{"compound": "nitrogen on the oxygen site near the interface of a-HfO2 on a-InGa3Zn2O8", "system": "1.9 Å into the amorphous HfO2 from interface 1, at a site bonded to 3 Hf + 1 Zn", "method": "TASK", "remark": "one site in one model; a metastable level in HSE06; includes a wider rearrangement of the stack; not converged with the cell's size; the same calculation in HSE06 missed its lab check", "(+4/+3) charge transition level above the a-InGa3Zn2O8 VBM [eV]": 2.35, "(+3/+2) charge transition level above the a-InGa3Zn2O8 VBM [eV]": 2.34}